r2SCAN molecular dynamics gives one impact of a neutral 15 eV Ar atom on initially clean buckled-dimer Si(100)-p(2×2) with 10.2 Cl atoms added per nm² (normal incidence (polar angle 0°), impact parameter 0.1 Å to the highest atom (Cl), 0.10 Å to Cl 1.0 Å above the top and 1.68 Å to Si at the top, slab temperature 0 K) (remark: one trajectory, not a mean) a final KE of the retained atoms (t = 638 fs) of 2.96 eV, a ΔPE at the last time step (638 fs) of 6.86 eV and a dissipated energy E$_{diss}$ from damping that mimics the surrounding solid (end of run, 638 fs) of 5.01 eV.